First-principles data

Formula; Symmetry; Case; Functional; Result; expt.
VO2; Imma; no spin; DFT (r2SCAN); formation enthalpy -2.51 eV/atom; VO2 (II): formation enthalpy = -721 kJ/mol (298 K)
SrCu2Sn2; C2/m; -; DFT (r2SCAN); volume 22.3 Å3/atom; -
FeCr2O7; C2; -; PBE+U; formation enthalpy -1.72 eV/atom; -
YOsIrB2; F222; nonmagnetic calculation; DFT (r2SCAN); volume 14.6 Å3/atom; -
Os2TaAl; Fm-3m; -; DFT (r2SCAN); volume 14.8 Å3/atom; -
BiMnO3; R3m; -; r2SCAN+U+rVV10; "crystallographic density Dx 8.23 g cm⁻³; E_hull (compound itself excluded from the hull) 30 meV/atom; density of states at the Fermi level 0.12 per eV per atom"; BiMnO3 (perovskite): density = 8.43 g/cm³ (from unit-cell volume)
LaFe4P12; Im-3; -; DFT (PBE); "crystallographic density Dx 5.08 g cm⁻³; E_hull (compound itself excluded from the hull) -30 meV/atom; E_coh 4.51 eV/atom; density of states at the Fermi level 0.44 per eV per atom"; density = 5.08 g/cm³ (X-ray density, X-ray diffraction)
Li3BeO(PO4); Pna21; -; hybrid DFT (HSE06); formation enthalpy -2.52 eV/atom; -